Simulation summary

r²SCAN gives beta-DyAl3 a formation enthalpy of -0.46 eV atom⁻¹.

r²SCAN predicts that zirconium aluminum silicide (ZrAlSi) (I41/amd, tetragonal) has a formation enthalpy of -0.56 eV atom⁻¹.

r2SCAN+rVV10 predicts that a (0 0 1) slab of thorium iridium telluride (ThIrTe) (P4/nmm, tetragonal) has an E_surf of 0.34 J/m².

r²SCAN gives the (103) surface of PdTh2N2 (I4/mmm) an ionization potential of 3.15 eV.

r²SCAN gives a (2 1 0) slab of michenerite (BiPdTe) a work function φ of 4.60 eV.

learned potential, on a structure that it relaxed and DFT didn't gives the (021) surface of HfGe2 (Cmcm) a H adsorption energy from a machine-learned potential (structure relaxed with the same potential) of -0.09 eV, an OH adsorption energy from relaxation with a machine-learned potential of -1.17 eV and an adsorption energy difference E_ads(H) − E_ads(OH) from MLIP relaxations of 1.08 eV.

VASP (PBE+U) gives carbon in Al10Ga26N36 an Et − Ev of 1.075 eV, a peak temperature in deep level transient spectroscopy of 498 K, an emission energy of 2.36 eV and a radiative electron-capture coefficient Cn of 0.408 10⁻¹³ cm³/s.

r2SCAN hyperfine tensor gives NV⁻ in strained 3C-SiC (back-site Sn, ε = (+0.5, +0.5, 0)%) a dipolar part b of the ¹³C hyperfine tensor at C1 of 24.4 MHz.

r2SCAN+rVV10 gives a (0001) slab of Ca4O3(OH)2 (P-3m1, trigonal) an E_surf of 0.28 J/m².

r²SCAN predicts that NdRhSn3 (I4mm) (remark: 4f moments left out) has a magnetization M of 0.00 μB per atom.

r²SCAN gives SmOs2Si2 (I4/mmm) (remark: 4f moments left out) a magnetization M of 0.00 μB per atom.

r²SCAN predicts that YAlGeO5 (Pbam) has a magnetization M of 0.00 μB per atom.